Benchmark for CdTe (F-43m)

Lattice thermal conductivity at 300 K. Measurements give 6.3 W/(m K) (thermal conductivity, cubic, 300 K). Calculations give 5.61 W/(m K) with Boltzmann equation in PET-MAD, on a structure that the potential relaxed and DFT didn't, by the Boltzmann equation in a learned potential.